When Cu1 Hf1 Sn1 [No. 194] is calculated with r²SCAN, the energy relative to the P63mc structure is 13.25 meV/atom.

We ran r2SCAN+D3(BJ) on InGeP [R3m] (remark: doubtful: it includes the strain energy of another functional's geometry) and found that its energy relative to the P63mc structure is 4.68 meV/atom.